DFT results

Q: What does r2SCAN+rVV10 give for PdPt4Te8 [R-3m]?
A: The Pd 4d PDOS per atom integrated over occupied states is 9.3, the normalized first moment of the occupied Pd 4d projected density of states about EF is -2.78 eV, the Pt 5d PDOS per atom integrated over occupied states is 8.8, the normalized first moment of the occupied Pt 5d projected density of states about EF is -4.16 eV, the Te 5s PDOS per atom integrated over occupied states is 1.9 and the normalized first moment of the occupied Te 5s projected density of states about EF is -11.87 eV.